{"formula": "Sc₃RhZn₃Ge₂", "sg": "P6̄2m, no. 189", "xc": "DFT-r2SCAN", "size of the Ge NMR quadrupolar coupling CQ [MHz]": 33.7, "max. NQR freq. (Ge) [MHz]": 5.62}
{"formula": "Cs₃NaBe₂Cl₈", "sg": "P3̄m1, no. 164", "xc": "r2SCAN+rVV10", "size of the Be NMR quadrupolar coupling CQ [MHz]": 0.295, "max. NQR freq. (Be) [MHz]": 0.147}
{"formula": "SrMgRuGa₂", "sg": "P4/mmm, no. 123", "xc": "DFT-r2SCAN", "size of the Mg NMR quadrupolar coupling CQ [MHz]": 20.8, "max. NQR freq. (Mg) [MHz]": 6.25, "principal EFG component Vzz at the Ru site [×10²¹ V/m²]": 3.37, "η of the EFG at Ru": 0.00, "size of the Ru NMR quadrupolar coupling CQ [MHz]": 37.5, "max. NQR freq. (Ru) [MHz]": 11.3}
{"formula": "SrCoF₅", "sg": "C2/c, no. 15", "xc": "r2SCAN+U", "size of the Co NMR quadrupolar coupling CQ [MHz]": 152, "max. NQR freq. (Co) [MHz]": 32.1}